First-principles data

## gas-phase dissociative ionization e⁻ + ZnEt(CF3) → Zn(CF3)⁺ + C2H5 + 2 e⁻
ωB97M-V//ωB97X-D3(BJ) results
remark: not checked against measurements
0 K thermochemical threshold energy: 11.11 eV

## cubic Y2O3 (space group Ia-3), Pb on Y's site, on the 8a site with 6 O neighbours at a mean 2.28 Å
r2SCAN with HSE06 band edges results
remark: a charge may not be stable; the carriers may be the host's own; this method missed its lab check
lowest thermodynamically stable charge state: -3 e

## insertion reaction SiCl(CH3)3 + SiCl2 → CH3SiCl(CH3)SiCl2CH3 in the gas phase
PBE0-D3(BJ)//ωB97X-D3(BJ) results
remark: the same calculation in ωB97M-V missed its lab check on activation energies
enthalpy of activation at 298 K (singlet pathway, from separated reactants): 84.3 kJ mol⁻¹

## gaseous NiF(dmamp), name: (1-dimethylamino-2-methyl-2-propoxo)fluoronickel
binary-encounter-Bethe (BEB) theory on Hartree-Fock orbitals with an ωB97M-V threshold results
remark: not checked against measurements; its ionization threshold is unsure; Hartree-Fock's electronic state may differ from DFT's
ionization rate constant K_iz for Maxwellian electrons at T_e = 2 eV: 3e-16 m³/s
ionization rate constant K_iz for Maxwellian electrons at T_e = 3 eV: 2.6e-15 m³/s
ionization rate constant K_iz for Maxwellian electrons at T_e = 5 eV: 1.9e-14 m³/s
ionization rate constant K_iz for Maxwellian electrons at T_e = 10 eV: 1.2e-13 m³/s

## tungsten nitride WN (space group Pm-3m, no. 221), H trapped at a vacancy of N, H coordinated by 4 W
r2SCAN meta-GGA results
remark: rough, from a coarse k-mesh
V_rel: 1.0 Å3

## dissociative ionization of gas-phase ReO2F by electron impact to give ReO2⁺ + F + 2e⁻
PBE0-D3(BJ)//ωB97X-D3(BJ) results
remark: not checked against measurements; a ground state's spin is unsure
0 K thermochemical threshold energy: 15.14 eV

## Pca2₁ Hf0.5Zr0.5O2 with 6.25% Ge on the cation sites, no applied stress, one SQS realization with cell contents Hf15Zr15Ge2O64
r2SCAN+rVV10 results
effective coordination of O atoms: 3.2
mean bond length at O sites: 2.110 Å

## zinc-blende AlP (space group F-43m), Ti on Al's site, charge +1
DFT (PBEsol) results
onsite force constant Φ_ii of the titanium atom along any direction: 13.3 eV/Å²

## Sb-doped stepped Rh(211) (one dopant atom on the Rh site 4.5 Å below the surface)
BEEF-vdW on rescaled rev-vdW-DF2 geometries results
remark: the same calculation in rev-vdW-DF2 missed its lab check on pure metals
substitution energy of Sb for Rh (Sb referenced to gas-phase SbH3 minus 3/2 H2, Rh to solid Rh): -1.68 eV

## indium phosphide InP (space group F-43m, no. 216), tensile axis ∥ [110], all other σ_ij = 0
r2SCAN meta-GGA results
In-P bond length (most elongated bond of this type) under a tensile strain of 12.5%: 2.667 Å
In-P bond length (most elongated bond of this type) under a tensile strain of 15%: 2.694 Å
In-P bond length (most elongated bond of this type) under a tensile strain of 17.5%: 2.721 Å
In-P bond length (most elongated bond of this type) under a tensile strain of 20%: 2.748 Å
In-P bond length (most elongated bond of this type) under a tensile strain of 22.5%: 2.775 Å
In-P bond length (most elongated bond of this type) under a tensile strain of 24.1%: 2.789 Å

## Cu(hfac)(vtms) adsorbed on Cu(111), hfac: hexafluoroacetylacetonate, vtms: vinyltrimethylsilane, SiC5H12
r2SCAN+rVV10//rev-vdW-DF2 results
remark: the same calculation in rev-vdW-DF2 missed its lab check on binding energies
adsorption Gibbs free energy ΔG_ads(T, p) at T = 200 °C and p = 10 Pa, harmonic approximation: -0.33 eV
adsorption Gibbs free energy ΔG_ads(T, p) at T = 300 °C and p = 10 Pa, harmonic approximation: -0.06 eV
adsorption Gibbs free energy ΔG_ads(T, p) at T = 400 °C and p = 10 Pa, harmonic approximation: 0.22 eV

## interstitial Pb in a-SiCN:H with 39 at.% H, Fermi level at the middle of the band gap
PBEsol on r2SCAN geometries results
remark: not checked against measurements; the glass is a bond-switching model; no lower charge was tried
lowest-energy charge state: 0.00 e

## the aqueous oxidation of the Ge-Si bond of GeF3-SiH3 (a cluster model of SiGe) by HO2⁻, 3 further explicit waters, etchant at 1 mol/L, multistep oxidation
ωB97M-V/C-PCM//B3LYP-D4 results
remark: this method missed its lab check; no saddle was found, so a constrained structure stands in for it; in ωB97M-V/SMD it lies below a neighboring minimum, so is no barrier from that side
Gibbs energy of the first transition state relative to the separated reactants (Si-O forms and Ge-Si breaks, 25 °C): 4.6 kJ/mol

## CH3CCH3* dissociation to CH3CCH2* and H* on C54-phase TiSi2(131) with mixed Si/Ti termination (indexed with a < b < c)
harmonic transition-state theory on rev-vdW-DF2 results
remark: this method missed its lab check on barriers
log10 of the forward rate constant in s⁻¹ at 200 °C: 8.4
log10 of the forward rate constant in s⁻¹ at 300 °C: 9.2
log10 of the forward rate constant in s⁻¹ at 400 °C: 9.8
log10 of the site-normalized backward rate constant in s⁻¹ at unit coverages, 300 °C: 8.6

## gaseous MoFCl2, name: dichlorofluoromolybdenum
ωB97X-D3(BJ) results
ω_1 (harmonic, 6 modes in ascending order): 94 cm^-1
ω_2 (harmonic, 6 modes in ascending order): 102 cm^-1
ω_3 (harmonic, 6 modes in ascending order): 146 cm^-1
ω_4 (harmonic, 6 modes in ascending order): 410 cm^-1
ω_5 (harmonic, 6 modes in ascending order): 455 cm^-1
ω_6 (harmonic, 6 modes in ascending order): 700 cm^-1

## initially bare bixbyite In2O3(111), after adsorbing 6.8 HBr per nm², 1.78 nm² cell
r2SCAN+rVV10 results
remark: a rebuilt layer, which a real surface needn't reach; from a provisional projection
baseline mean ICOHP per surviving In–O back bond, prior to modification, surface In that goes on to bond 1 added Br: -3.83 eV
ICOHP_avg,after of retained In–O back bonds for surface In coordinated by 1 added Br: -3.47 eV